Computed values

r2SCAN predicts that BaSr2In2O6 (space group I4mm) has an ordinary refractive index of 2.031 and a refractive index for light polarized along the c axis of 1.962. r2SCAN gives PrP3O9 (space group C2221) a refractive index for light polarized along the a axis of 1.650, a n (E ∥ b) of 1.635 and a refractive index for light polarized along the c axis of 1.596. r2SCAN and r2SCAN+rVV10 gives GeTaF7 (space group P2_1, No. 4) a n (E ∥ b) of 1.646, a RI for light linearly polarised in the direction θ = 74° (from z), φ = 180° (from x) of 1.656 and a RI for light linearly polarised in the direction θ = 16° (from z), φ = 0° (from x) of 1.696. r2SCAN predicts that CuInSiTe4 (space group I-4, No. 82) has an ordinary refractive index of 3.124 and a refractive index for light polarized along the c axis of 3.126. r2SCAN gives hexagonal Ga2S3 (space group P6_1, No. 169) an ordinary refractive index of 2.327 and a refractive index for light polarized along the c axis of 2.357. r2SCAN gives LiPN2 (space group I-42d, No. 122) an ordinary refractive index of 1.982 and a refractive index for light polarized along the c axis of 2.028. r2SCAN gives Rb2Ga2P2S9 (space group Pmn2_1, No. 31) a refractive index for light polarized along the a axis of 1.994, a n (E ∥ b) of 1.957 and a refractive index for light polarized along the c axis of 1.985. r2SCAN gives Fe2Se3S (space group Pm) a n (E ∥ b) of 3.930, a RI for light linearly polarised in the direction θ = 14° (from z), φ = 0° (from x) of 4.225 and a RI for light linearly polarised in the direction θ = 76° (from z), φ = 180° (from x) of 4.481.